AM05 run on RbNaAg4Au2S4 (C2/m) (remark: doubtful: it includes the strain energy of another functional's geometry) finished: ΔE_mix vs. C2/m RbAg2AuS2 and C2/m NaAg2AuS2 = 5.135 meV per atom